Crystal  Case  Functional  Remark  Energy change per atom on dissolving from triplet O₂ gas into the most stable site [eV]
an extra O atom in amorphous Ti42C17N41  mean over cells, without zero-point energy  PBEsol on rescaled r2SCAN geometries  not checked against measurements; a most stable site has a host atom moved to another place, and a lower one may have been missed; a cell of the glass isn't fully settled; a learned potential made the glass  -3.90